According to r²SCAN, zinc palladium oxide (ZnPdO3) (space group R-3, #148) has a magnetic moment of 0.00 μ_B/atom.